Calculated properties

With r2SCANh, we obtain for rhombohedral BiFeO3 (space group R3c) a calculated band gap of 2.94 eV. With r²SCAN, we obtain for Sn4Pd (space group Ccce) (uniaxial strain ε = -1% along [001]) a calculated band gap of 0.00 eV. With PBE, we obtain for post-perovskite PtCaO3 (under 4 GPa pressure) a calculated band gap of 1.23 eV. With TPSS, we obtain for ordered Ta0.5Nb0.5N (space group P-6) a calculated band gap of 0.00 eV. Calculations on ordered GaP0.75As0.25 (space group Amm2) with HSE06@PBE yield a calculated band gap of 2.01 eV. Measurements on GaP0.75As0.25 (alloy, F-43m) find a band gap of 2.12 eV (300 K, indirect, single-crystal epitaxial film, optical measurement). Calculations on W4SSe7 (space group P3m1) with HSE06@PBE yield a calculated band gap of 1.29 eV. With rSCAN, we obtain for Cu2BiPS2 (space group I4/mmm) a calculated band gap of 0.00 eV. With revTPSS, we obtain for γ-P3N5 (under biaxial strain of -1.2% in the (001) plane) a calculated band gap of 2.75 eV. Measurements on P3N5 (amorphous) find an optical gap of 5.1 eV (film, approximate value). Calculations on ordered Sn0.25Si0.25Ge0.5O2 (space group P-1) with HSE06@PBE yield a calculated band gap of 3.25 eV. With PBE, we obtain for SmPd2Ga2 (space group I4/mmm) (-1.6% uniaxial strain along [100]) a calculated band gap of 0.00 eV. Calculations on SnPbTeSe (space group P1) with PBE (remark: doubtful: the gap is so narrow that the bands may be crossed or inverted) yield a calculated band gap of 0.02 eV. Calculations on NiIrGeSi (space group P2_1/m) with PBEsol yield a calculated band gap of 0.00 eV.